Calculated properties

Compound  Symmetry  Case  Functional  Result
Ga3Te2Se  Cm, no. 8  sheet, 1 ML  PBE+D3(BJ)  nearest-neighbor distance averaged over all atoms 2.520 angstrom; vertical height h between the lowest and highest atoms 5.545 angstrom; a 4.000 angstrom; b 22.98 angstrom
SnSb (tin antimonide)  I-4m2, no. 119  (100) surface, film thickness 14.9 Å  DFT (PBEsol)  nearest-neighbor distance averaged over all atoms 3.030 angstrom; slab thickness between the outermost nuclei 12.02 angstrom; minimum atomic pair distance r_min 2.979 angstrom
In4O3Te3  Cm, no. 8  (010) surface, film thickness 8.3 Å  DFT (PBEsol)  nearest-neighbor distance averaged over all atoms 2.309 angstrom; slab thickness between the outermost nuclei 8.432 angstrom; minimum atomic pair distance r_min 2.038 angstrom
K2MnF4  I4/mmm  (001) surface, 13.1 Å film  DFT (PBEsol)  nearest-neighbor distance averaged over all atoms 2.253 angstrom; slab thickness between the outermost nuclei 10.72 angstrom; minimum atomic pair distance r_min 2.069 angstrom
wurtzite aluminium arsenide  -  (11-20) surface, film thickness 12.0 Å  DFT (PBEsol)  nearest-neighbor distance averaged over all atoms 2.435 angstrom; slab thickness between the outermost nuclei 10.44 angstrom; minimum atomic pair distance r_min 2.403 angstrom
silver subfluoride (Ag2F)  P-3m1  (11-20) surface, 4.4 Å film  r2SCAN meta-GGA  nearest-neighbor distance averaged over all atoms 2.410 angstrom; slab thickness between the outermost nuclei 3.118 angstrom; minimum atomic pair distance r_min 2.363 angstrom
TaTiC2  R-3m, no. 166  (11-20) surface, film thickness 4.6 Å  DFT (PBEsol)  nearest-neighbor distance averaged over all atoms 2.128 angstrom; slab thickness between the outermost nuclei 3.116 angstrom; minimum atomic pair distance r_min 2.074 angstrom
Al2Ru  Fm-3m  (110) surface, 8.2 Å film  DFT-LDA  nearest-neighbor distance averaged over all atoms 2.457 angstrom; slab thickness between the outermost nuclei 6.336 angstrom; minimum atomic pair distance r_min 2.435 angstrom
NbTaHfC3  P3m1, no. 156  (11-20) surface, film thickness 4.8 Å  DFT (PBEsol)  nearest-neighbor distance averaged over all atoms 2.162 angstrom; slab thickness between the outermost nuclei 3.186 angstrom; minimum atomic pair distance r_min 2.089 angstrom
Y2Ni2Ge  Immm  (100) surface, 4.1 Å film  r2SCAN meta-GGA  nearest-neighbor distance averaged over all atoms 2.481 angstrom; slab thickness between the outermost nuclei 2.585 angstrom; minimum atomic pair distance r_min 2.267 angstrom
Mo3WO12  Amm2, no. 38  sheet, 1 ML  rev-vdW-DF2  nearest-neighbor distance averaged over all atoms 1.804 angstrom; vertical height h between the lowest and highest atoms 6.396 angstrom; a 3.767 angstrom; b 7.476 angstrom
CoNiB2  P21/m, no. 11  (001) surface, film thickness 5.3 Å  r2SCAN meta-GGA  nearest-neighbor distance averaged over all atoms 1.887 angstrom; slab thickness between the outermost nuclei 4.131 angstrom; minimum atomic pair distance r_min 1.784 angstrom
In3NPAs  P3m1, no. 156  (11-20) surface, film thickness 6.0 Å  DFT (PBEsol)  nearest-neighbor distance averaged over all atoms 2.343 angstrom; slab thickness between the outermost nuclei 4.898 angstrom; minimum atomic pair distance r_min 2.077 angstrom
SnCuO2  P4mm, no. 99  sheet, 2-layer-thick film  PBE+D3(BJ)  nearest-neighbor distance averaged over all atoms 2.025 angstrom; vertical height h between the lowest and highest atoms 5.924 angstrom; average interlayer spacing 4.374 angstrom
NiSb2  Pnnm  (010) surface, 9.6 Å film  DFT (PBE)  nearest-neighbor distance averaged over all atoms 2.519 angstrom; slab thickness between the outermost nuclei 8.125 angstrom; minimum atomic pair distance r_min 2.478 angstrom
zinc-blende ZnSe  F-43m  (110) surface, 9.8 Å film  DFT-LDA  nearest-neighbor distance averaged over all atoms 2.371 angstrom; slab thickness between the outermost nuclei 8.195 angstrom; minimum atomic pair distance r_min 2.345 angstrom
antifluorite Mg2Ge  Fm-3m  (111) surface, 14.7 Å film  DFT (PBEsol)  nearest-neighbor distance averaged over all atoms 2.729 angstrom; slab thickness between the outermost nuclei 12.52 angstrom; minimum atomic pair distance r_min 2.684 angstrom
Ga3Ta2  -  (100) film, film thickness ~10 Å, {310}-oriented with respect to the parent cubic axes, Al in place of the outermost Ga  DFT (PBE)  nearest-neighbor distance averaged over all atoms 2.718 angstrom; vertical height h between the lowest and highest atoms 8.708 angstrom; shortest interatomic distance between a substituted site and the remainder of the film 2.654 angstrom
GaBa3N3  -  (0001) film, ~8 Å thick, indexed on the ordered crystal's axes, outermost Ga replaced by Al  DFT (PBEsol)  nearest-neighbor distance averaged over all atoms 2.207 angstrom; vertical height h between the lowest and highest atoms 5.716 angstrom; shortest interatomic distance between a substituted site and the remainder of the film 1.861 angstrom
Ga4P2AsSb  R3m, no. 160  (11-20) surface, film thickness 4.1 Å  r2SCAN meta-GGA  nearest-neighbor distance averaged over all atoms 2.346 angstrom; slab thickness between the outermost nuclei 3.041 angstrom; minimum atomic pair distance r_min 2.284 angstrom
tetragonal scheelite bismuth vanadium tetraoxide  -  (001) surface, film thickness 8.7 Å  r2SCAN meta-GGA  nearest-neighbor distance averaged over all atoms 1.830 angstrom; slab thickness between the outermost nuclei 7.507 angstrom; minimum atomic pair distance r_min 1.675 angstrom
2H-molybdenum(IV) telluride  -  sheet, 3-layer-thick film  rev-vdW-DF2  nearest-neighbor distance averaged over all atoms 2.730 angstrom; vertical height h between the lowest and highest atoms 17.70 angstrom; average interlayer spacing 7.035 angstrom
tetradymite-type Sb2SeTe2  R-3m  sheet, 1 layer  PBE+D3(BJ)  nearest-neighbor distance averaged over all atoms 2.981 angstrom; vertical height h between the lowest and highest atoms 7.078 angstrom; a 4.165 angstrom
InPN2  P3m1, no. 156  sheet, 3-layer-thick film  PBE+D3(BJ)  nearest-neighbor distance averaged over all atoms 1.812 angstrom; vertical height h between the lowest and highest atoms 18.11 angstrom; average interlayer spacing 7.190 angstrom